Simulation summary

When the first intermediate on the Si–N cleavage pathway for H2PO4⁻ attack on the SiN_x model cluster Si(NHSiH3)2(NH2)-NHSiH3 in water (3 further explicit waters, etchant at 1 mol/L, associative path; at this point: adduct) is calculated with B3LYP-D4/C-PCM, the silicon–nitrogen separation along the bond to the leaving group is 1.754 Å, the new Si–O bond length is 1.776 Å and the bond angle between the newly attached and departing groups is 95 degrees. When an O atom (bonded to 2 In and 1 Zn; 3.62 Å from the defect) at interstitial H (charge +1; as a hydroxyl; nearest metals Ga at 2.3 Å, Zn at 2.3 Å, Zn at 2.7 Å, Ga at 2.8 Å and In at 3.0 Å) in amorphous InGaZnO4 of low density (5.53 g/cm³) is calculated with LAK on r²SCAN geometries (remark: such values missed their lab check; a learned potential made the glass), the nuclear quadrupole coupling constant C_Q of ¹⁷O is 5.39 MHz. When the reaction TiCpCl3* + Si* → TiCpCl2* + SiCl* on Si-terminated C54-TiSi2(111) precovered with 8.8 Si per nm² (A = 1.82 nm²) is calculated with r²SCAN+rVV10//rev-vdW-DF2 (remark: the same calculation in rev-vdW-DF2 missed its lab check on clean surfaces' barriers; the saddle has no imaginary mode on a rigid slab; the surface itself rearranges; the search may have missed a lower arrangement of the layer), the Ea relative to separately adsorbed reactants is 1.26 eV. When an O vacancy with 2 N in place of 2 O beside it near the interface of SiO2 on the polar faces of GaN (0.7 Å into the amorphous SiO2 from interface 1, the Ga face, (0001), of GaN against SiO2) is calculated with HISS (remark: one site in one model; shallow levels aren't counted; involves a charge at which two N have bonded as N2 or its anion; the defect moves or rebonds away from this site; includes a wider rearrangement of the stack; its depth differs with its charge), the stable charge state at the VBM of GaN is 4 e and the stable defect charge state at EF = EC of GaN is -1 e. When Al_Si–v_N in beta-Si3N4 [P6_3/m] (N site surrounded by 3 Si atoms averaging 1.73 Å away, m_tot(q = +1) = 1 μB, m_tot(q = 0) = 0 μB) is calculated with HSE (remark: one charge is never the lowest (negative U); from an extrapolated curve; such values missed their lab check), the reorganisation energy λ for q = +1, starting at the q = 0 equilibrium geometry is 1.25 eV and the electron–phonon coupling strength (Huang–Rhys factor) in charge state +1, from the geometry of charge state 0 is 34. We ran HSE06 ΔSCF on r²SCAN+rVV10 geometries on a surface Hf atom (bonded to 4 O and 2 F, and to S of the adsorbate; 1.0 Å below the adsorbate-free surface's top heavy atom) beside intact adsorbed EtSH on fluorinated (001) surface of monoclinic HfO2 with a bridging F coverage of 7.6 nm⁻² (coverage 0.95 × 10¹⁴ cm⁻²) (remark: its lab check passed, but had no case like this; one of several forms of this termination; the surface is metastable, as it has a lower form; less sure for a transition metal in a compound) and found that its Hf 4f7/2 relative binding energy (substrate line set to zero) is -0.02 eV. We ran r²SCAN+rVV10 on one He atom in amorphous-phase In2O3 (at one cell's bottleneck, in a ring of 5 In and 5 O atoms, centred 1.41 Å from the nearest atom of the undisturbed glass, closest contact He to O 2.04 Å, at the transition state) (remark: a learned potential made the glass; bonds of the glass change) and found that its highest harmonic eigenfrequency of the guest with the glass immobilised is 690 cm⁻¹ and its 2nd highest harmonic vibrational wavenumber of the guest in the rigid glass is 390 cm⁻¹. We ran r²SCAN+rVV10 on an F atom (in CF2; bonded to C; one of 2 alike) of reacted CF2 (inserted into a surface Si-N bond) on amorphous Si2N2O with 1.7 NH2, 3.4 OH and 3.4 NH per nm² (coverage 0.85 per nm²) (remark: one small patch, and a learned potential made the glass; the surface is metastable, as it has a lower form; other products may be lower) and found that its length of the F–C bond is 1.40 Å and its vertical distance above the highest heavy atom of the adsorbate-free surface is -1.2 Å.